DFT results

When an O vacancy near the Si(001)/SiO2 boundary (model no. 3) (z = 1.8 Å into a-SiO2 (z = 0 at interface 1), bonding neighbors: 2 Si) is calculated with HSE06 (remark: one site in one model; shallow levels aren't counted), the defect charge stable across the Si bandgap is 0.00 e.